First-principles data

## the reaction CH2CO* + O* → CHCO* + OH* on Ni(111)
optB88-vdW//rev-vdW-DF2 results
remark: not checked against measurements
ΔE$_r$ (each adsorbed species calculated separately): -0.14 eV

## (2×1)-O/Mo(110) with 1/2 ML of O at 3-fold sites, reaction HfCl4 → HfCl3* + Cl*, 1.12 nm² supercell
RPBE//r²SCAN+rVV10 results
remark: not checked against measurements
reaction energy with the products still adsorbed, referenced to the separated reactants: -0.23 eV